MgIn5Ga (P4/mmm) by r2SCAN -> C$_{abs}$/V of a small sphere in water (400–700 nm) 4.8 μm²/μm³, C$_{abs}$/V of a small sphere in water (700–1350 nm) 1.4 μm²/μm³
Ni5GaTe2 (I4/mmm) by r²SCAN+rVV10 -> C$_{abs}$/V of a small sphere in water (400–700 nm) 22 μm²/μm³, C$_{abs}$/V of a small sphere in water (700–1350 nm) 3.6 μm²/μm³
Ca$_2$Rh$_5$Ge$_4$ (Fmmm) by r2SCAN -> C$_{abs}$/V of a small sphere in water (400–700 nm) 21 μm²/μm³, C$_{abs}$/V of a small sphere in water (700–1350 nm) 4.9 μm²/μm³
AgAu4Zn3 (P4/mmm) by r2SCAN -> C$_{abs}$/V of a small sphere in water (400–700 nm) 22 μm²/μm³, C$_{abs}$/V of a small sphere in water (700–1350 nm) 1.1 μm²/μm³
AgF (Pmmn) by r2SCAN -> C$_{abs}$/V of a small sphere in water (400–700 nm) 6.7 μm²/μm³, C$_{abs}$/V of a small sphere in water (700–1350 nm) 0.96 μm²/μm³
Nb3Be3Ga2 (Cmcm) by r2SCAN -> C$_{abs}$/V of a small sphere in water (400–700 nm) 13 μm²/μm³, C$_{abs}$/V of a small sphere in water (700–1350 nm) 5.0 μm²/μm³
CaPd$_2$Si (Pnma) by r2SCAN -> C$_{abs}$/V of a small sphere in water (400–700 nm) 20 μm²/μm³, C$_{abs}$/V of a small sphere in water (700–1350 nm) 7.2 μm²/μm³
MoCr$_4$Ru (F-43m) by r2SCAN -> C$_{abs}$/V of a small sphere in water (400–700 nm) 8.7 μm²/μm³, C$_{abs}$/V of a small sphere in water (700–1350 nm) 2.4 μm²/μm³